DFT results

HgCd2SeS2 [Imm2] was studied in r2SCAN+rVV10, where its shear modulus equals 15 GPa and its Young's modulus equals 41 GPa.
Within DFT (r2SCAN), wurtzite ZnO [P6₃mc] is found to have a hydrostatic piezoelectric coefficient of 0.1 pC/N, a least principal strain coefficient in a field along the polar axis of -5.9 pC/N, a largest piezoelectric shear coefficient of 16.7 pC/N, a largest coupling of a shear thickness vibration of 14.4 % and a sensing figure of a clamped film of 14.1 GV/m.
The (001) face of Y₄AsSe₃ [P4/mmm] was studied in DFT (r2SCAN), where its surface energy equals 0.55 J/m².
Within r2SCANh, Rb₃NaLuTaO₆ [C2] is found to have a magnetic moment of 0.00 μB per atom.
Mg₄Pd₅Sn₄ [P4̄3m] (wavelength: 633, thickness: 10) was studied in DFT (PBEsol), where its contrast of the reflectance between polarisations at 633 nm equals 0 points.
Within hybrid DFT (HSE06), Ge₂Te₃ [P3̄1m] is found to have a calculated band gap of 0.90 eV.
Within Meep, on r2SCAN+rVV10 with the gap of G0W0@r2SCAN, orthorhombic Bi₂SiO₅ [Cmc2₁] (gap: G0W0, wavelength: 193, period: 100, width: 30, height: 150) is found to have a wire-grid extinction ratio at 193 nm of 20.0 dB and a wire-grid transmittance at 193 nm of 6 %.
chalcopyrite CdSnAs₂ was studied in r2SCAN+rVV10, where its formation energy equals -0.18 eV per atom. When it is measured, the formation enthalpy is -60.7 kJ/mol.